| crystal | symmetry | system | functional | remark | work function Φ [eV] |
|---|---|---|---|---|---|
| TiMoSn | I4/mmm, No. 139 | (1 1 0) surface, d_slab = 6.7 Å | DFT-PBEsol | - | 4.45 |
| Co2CuSn4 | R-3m | (10-11) surface, 10.5 Å film | vdW-DF-C09 | - | 4.30 |
| Nb2CSSe | - | two-dimensional crystal | hybrid DFT (HSE06) | doubtful | 5.13 |
| Cs2TcBr4I2 | I4/mmm, No. 139 | (1 0 0) surface, d_slab = 11.7 Å | HISS | - | 6.18 |
| CaAu2Si2 | I4/mmm, No. 139 | (1 0 0) surface, d_slab = 8.6 Å | DFT-PBEsol | - | 4.24 |
| NiCu2Sn4 | C2/m, No. 12 | (0 0 1) surface, d_slab = 15.4 Å | HSE12 | doubtful | 4.13 |
| Hf2ZrVN4 | R3m, No. 160 | (11-20) surface, d_slab = 7.9 Å | DFT-PBEsol | - | 3.47 |
| Hf2PdH2 | I4/mmm, No. 139 | (1 0 1) surface, d_slab = 6.1 Å | rMS-RPBEl | - | 3.20 |
| Y2ScZr3N6 | C2/m | (010) surface, 4.9 Å film | hybrid DFT (HSE06) | - | 2.55 |
| CaMg2Cu4 | I4/mmm, No. 139 | (1 0 0) surface, d_slab = 13.1 Å | r²SCAN+rVV10 | - | 4.03 |
| TiSe | - | (11-20) film, about 8 Å thick | DFT-PBEsol | - | 3.81 |
| IrIn2BiO8 | Cmmm, No. 65 | (0 1 0) surface, d_slab = 10.4 Å | DFT-PBEsol | not the ground state | 6.18 |
| La2Pd6P | - | thin film exposing the (0001) face, ~11 Å thick, indexed on the ordered crystal's axes | TASK | - | 3.73 |
| 1T-NbTe2 | - | two-dimensional crystal, 1-layer slab | rVV10 | - | 4.76 |
| Au2Ag6Sb | - | thin film exposing the (010) face, film thickness ~13 Å, plane indexed on the ordered lattice, Cd replacing the outermost Ag atoms | DFT (r2SCAN) | - | 4.06 |
| AcFI2 | - | Te substituting for I in a sheet, 1 in 18 | DFT (r2SCAN) | - | 6.08 |